DFT results

aqueous [Rh(C6H5N3)(OH)(H2O)4]²⁺, octahedral, singlet, ligand bound by 1 ring N, protonated at ring N; ligand, in any protonation state: benzotriazole
functional: B3LYP-D4/C-PCM with no outer waters
O–H distance for the bond involving the most positive hydrogen atom: 0.975 Å
ZPE correction: 595.8 kJ/mol
coordination number of Rh: 6

[TiO(C2H4NO2)2(OH)]- in aqueous media, distorted octahedral, singlet, ligand bound by 2 amine N and 2 carboxyl O; ligand, in any protonation state: glycinate
functional: B3LYP-D4/C-PCM with no outer waters
O–H distance for the bond involving the most positive hydrogen atom: 0.968 Å
ZPE correction: 410.1 kJ/mol
coordination number of Ti: 6

neutral complex [TeF3(OH)] in water, singlet, see-saw structure
functional: B3LYP-D4/C-PCM with no outer waters
O–H distance for the bond involving the most positive hydrogen atom: 0.978 Å
ZPE correction: 49.3 kJ/mol
coordination number of Te: 4

[TeO(HO2)(OH)2]- in aqueous media, seesaw, singlet, ligand bound by 1 O, protonated at O; ligand, in any protonation state: peroxide
functional: B3LYP-D4/C-PCM with no outer waters
O–H distance for the bond involving the most positive hydrogen atom: 0.974 Å
ZPE correction: 116.8 kJ/mol
coordination number of Te: 4

aqueous [Sn(HSO4)(SO4)(OH)(H2O)3], octahedral, singlet, ligand bound by 2 sulfuryl O, protonated at sulfuryl O; ligand, in any protonation state: sulfate
functional: B3LYP-D4/C-PCM with no outer waters
O–H distance for the bond involving the most positive hydrogen atom: 0.976 Å
ZPE correction: 353.6 kJ/mol
coordination number of Sn: 6

[Pb(C2O4)(OH)(H2O)]- in aqueous media, distorted seesaw, singlet, ligand bound by 2 carboxyl O; ligand, in any protonation state: oxalate
functional: B3LYP-D4/C-PCM with no outer waters
O–H distance for the bond involving the most positive hydrogen atom: 0.970 Å
ZPE correction: 158.3 kJ/mol
coordination number of Pb: 4